DFT results

| formula | system | theory | remark | result |
|---|---|---|---|---|
| interstitial H near the interface of amorphous SiO2 on amorphous InGaZnO4 | 4.1 Å into the amorphous SiO2 from interface 2, bonded to 1 O at charge +1, bonded to 1 Si at charge -1 | r2SCAN | one site in one model; one charge is only metastable; the same calculation in HSE06 missed its lab check | thermodynamic charge-state transition energy (+1/0) measured from the valence band top of amorphous InGaZnO$_{4}$ 3.72 eV |
| missing O atom with 2 H atoms added, near the boundary of amorphous Al$_{2}$O$_{3}$ on amorphous InGaZnO$_{4}$ | in the amorphous InGaZnO$_{4}$, 6.6 Å away from interface 2 | HISS | one site in one model; the glass itself may hold the carrier; the passivant doesn't stay bonded at the defect; a nearby site is lower; a lower state of another sort isn't counted; includes a wider rearrangement of the stack; an unsure charge correction; the same calculation in HSE06 missed its lab check | thermodynamic charge-state transition energy (+4/+2) measured from the valence band top of amorphous InGaZnO$_{4}$ 2.99 eV |
| oxygen interstitial near the heterointerface of an amorphous HfO$_{2}$ film on amorphous InGaZnO$_{4}$ | 0.5 Å into the amorphous HfO2 from interface 1, bonded to 1 Hf + 1 O + 1 Zn at charge 0, bonded to 1 Hf + 1 In + 1 Zn at charge -2 | r2SCAN | one site in one model; a metastable level in HSE06; includes a wider rearrangement of the stack; not converged with the cell's size; its depth differs with its charge; the same calculation in HSE06 missed its lab check | thermodynamic charge-state transition energy (-1/-2) measured from the valence band top of amorphous InGaZnO$_{4}$ 0.76 eV |